hexagonal AuCu5 in No. 189 by DFT (r2SCAN) → formation energy per atom 0.00 eV/atom
Ti5P3 in P63/mcm, neutral Ti-on-P antisite, 32-atom cell by r2SCAN+D3(BJ)-ATM → density of states within about 0.4 eV of the Fermi energy 0.766 states/eV per atom
monoclinic Ge2Sb4S3Te5 in No. 8 by DFT (r2SCAN) → calculated gap between the highest occupied and lowest unoccupied levels 0.000 eV
Sc4SiSe3 in I4/mmm, (100) surface, 10.8 Å film by DFT-PBEsol → specific surface energy 0.65 J m-2
tetragonal Ru2CuAl3 in No. 123 by SCAN (remark: doubtful: the average over energy may be far from the value at the Fermi level itself, and can even change the other way) → density of states within about 0.4 eV of the Fermi energy 0.354 states/eV per atom
tetragonal Fe2Ge (1 0 1) in No. 139, film thickness 11.3 Å by DFT-PBEsol → specific surface energy 1.81 J m-2
beta-PbO2 in P42/mnm, (001) surface, 5.1 Å film by DFT-PBEsol → electron affinity χ 6.13 eV
tetragonal PuRu2Si2 in No. 139 by DFT-PBEsol → mean atomic volume 16.3 Å³/atom
orthorhombic Co2Ge (dicobalt germanide) in No. 62, (1 0 0)-oriented surface, film thickness 4.9 Å by hybrid DFT (HSE06) → net spin moment 1.15 μB per atom
orthorhombic NbWMo2 (1 0 0) in No. 71, film thickness 9.5 Å by optB86b-vdW (remark: doubtful: it includes the strain energy of another functional's geometry) → specific surface energy 3.79 J m-2
monoclinic Ga4N2PAs (0 1 0) in No. 8, film thickness 3.5 Å by DFT (LDA) → electron affinity χ 3.37 eV
hexagonal AlB2 (aluminum diboride) in No. 191, substitutional Cu impurity at the Al site, 1 out of 18 by MS0 → density of states within about 0.4 eV of the Fermi energy 0.117 states/eV per atom
CuI (copper(I) iodide), neutral missing I atom in a sheet, simulation box of 36 atoms by r2SCAN+D3(BJ)-ATM → total magnetic moment per cell 1 μ_B, highest spin moment of any atom 0.111 μ_B
rhombohedral MgCdSeTe in No. 160 by PET-MAD-S 1.6 (machine-learned potential) → bulk modulus 42 GPa
tetragonal Pt4PdCu4 in No. 139 by EAM (force field) (remark: without LO-TO splitting) → highest optical phonon frequency at Γ 231 1/cm
tetragonal ordered Ge0.5Si0.5O2 in No. 109 by DFT-PBEsol → ε(0) 12.7
tetragonal Na2AgCl3 (1 0 0) in No. 139, film thickness 7.8 Å by AM05 → electron affinity χ 2.44 eV
stannite Cu2HgSiTe4 (1 0 0) in No. 121, film thickness 12.2 Å by DFT (LDA) → electron affinity χ 4.53 eV
tetragonal V8MoW3Ni4 in No. 139 by DFT (r2SCAN) → density ρ 10.14 g/cm3, nearest-neighbor distance averaged over all atoms 2.577 Å, lattice parameter a 8.251 Å, c-axis lattice parameter 6.204 Å, average distance d_avg from Mo to the 14 nearest atoms 2.750 Å, average distance d_avg from W to the 14 nearest atoms 2.752 Å
Ta5Ru3 in P4/mmm by DFT-PBEsol → formation energy per atom -0.25 eV/atom
tetragonal Pt3Ni2Au (1 1 0) in No. 123, film thickness 7.7 Å by DFT (LDA) (remark: doubtful: it includes the strain energy of another functional's geometry) → specific surface energy 2.54 J m-2
triclinic Cs6Pt3CP5 in No. 1, mid pair by B3LYP (remark: doubtful: it includes the strain energy of another functional's geometry) → energy of the pair relative to the two isolated defects -0.454 eV
tetragonal IrNi3 in No. 123 by DFT-PBEsol → density of states within about 0.4 eV of the Fermi energy 1.656 states/eV per atom, near-E_F spin polarization -16.79 %, highest spin moment of any atom 0.516 μ_B
trigonal MoRu6Co3 in No. 156 by DFT (r2SCAN) → density of states within about 0.4 eV of the Fermi energy 0.899 states/eV per atom, near-E_F spin polarization -20.16 %, highest spin moment of any atom 1.954 μ_B